| formula | case | method | remark | per-N average adsorption energy relative to gaseous NH$_{3}$ minus 3/2 gaseous H$_{2}$, negative if exothermic [eV] |
|---|---|---|---|---|
| layer of atomic N on the Si-terminated C49-TiSi2(021) surface | axes a < c < b, 9.8 N atoms/nm² | r2SCAN+rVV10 on rescaled rev-vdW-DF2 geometries | the same calculation in rev-vdW-DF2 missed its lab check on pure metals; the real surface would probably be partly covered by its own adatoms; the layer reconstructs the surface, and other reconstructions may be lower; metastable, as a structure with one of the layer's atoms under the surface lies lower | -0.08 |